{"compound": "BSe", "space_group": "P-3m1", "method": "rVV10", "lowest zone-center optical phonon frequency (negative if imaginary) [cm-1]": 126.0}
{"compound": "tin disulfide (SnS2)", "space_group": "#60", "method": "DFT-r2SCAN", "lowest zone-center optical phonon frequency (negative if imaginary) [cm-1]": 51.43}
{"compound": "strontium lithium nitride SrLiN", "space_group": "#107", "method": "WC", "lowest zone-center optical phonon frequency (negative if imaginary) [cm-1]": -98.74}
{"compound": "As2CuO2Y2Zn", "space_group": "#115", "system": "(110) biaxial strain, ε∥ = +2.4%, ε⊥ = 0", "method": "DFT-r2SCAN", "lowest zone-center optical phonon frequency (negative if imaginary) [cm-1]": 37.65}
{"compound": "intermetallic YPd2Al", "space_group": "#194", "system": "+2.25% shear, axes [11-20] and [1-100]", "method": "DFT-PBEsol", "lowest zone-center optical phonon frequency (negative if imaginary) [cm-1]": 75.50}
{"compound": "At6F3LaLu2", "space_group": "#8", "method": "rVV10", "lowest zone-center optical phonon frequency (negative if imaginary) [cm-1]": 47.18}
{"compound": "CsScSeTe", "space_group": "#160", "method": "DFT-PBEsol", "lowest zone-center optical phonon frequency (negative if imaginary) [cm-1]": 57.34}
{"compound": "BiIn4P3", "space_group": "#215", "method": "AM05", "lowest zone-center optical phonon frequency (negative if imaginary) [cm-1]": 43.19}
{"compound": "intermetallic Mg3Sc3Au2", "space_group": "#189", "method": "PET-OMat-S (machine-learned potential)", "lowest zone-center optical phonon frequency (negative if imaginary) [cm-1]": 58.72}
{"compound": "HfPtSSe3", "space_group": "#156", "method": "rVV10", "lowest zone-center optical phonon frequency (negative if imaginary) [cm-1]": 23.24}
{"compound": "KTlS", "space_group": "P21/m", "method": "revPBE0", "lowest zone-center optical phonon frequency (negative if imaginary) [cm-1]": 41.28}
{"compound": "L12 Pd3Sn", "space_group": "#221", "system": "(111) in-plane biaxial strain of -0.75%", "method": "DFT-PBEsol", "lowest zone-center optical phonon frequency (negative if imaginary) [cm-1]": 114.6}
{"compound": "magnesium zinc selenide MgZn2Se3", "space_group": "#36", "method": "DFT-PBEsol", "lowest zone-center optical phonon frequency (negative if imaginary) [cm-1]": 50.91, "orientationally averaged electronic relative permittivity εr,∞": 6.268, "orientationally averaged refractive index in the long-wavelength limit": 2.504}
{"compound": "YBiO2S", "space_group": "P3m1", "method": "MACE-MPA-0+D3(BJ) (machine-learned potential)", "lowest zone-center optical phonon frequency (negative if imaginary) [cm-1]": 93.93}
{"compound": "Ge7C", "space_group": "Amm2", "method": "GFN1-xTB (tight binding)", "lowest zone-center optical phonon frequency (negative if imaginary) [cm-1]": -95.96}
{"compound": "lanthanum manganese silicide LaMnSi2", "space_group": "#63", "method": "SevenNet-0 (machine-learned potential)", "lowest zone-center optical phonon frequency (negative if imaginary) [cm-1]": 74.69}